Computed values

hybrid DFT (HSE06) predicts that BaHBr2 (P2/m) has a computed largest eigenvalue gap in the neighborhood of the Fermi level of 5.859 eV and a computed ε(lowest unoccupied) − ε(highest occupied) of 5.859 eV.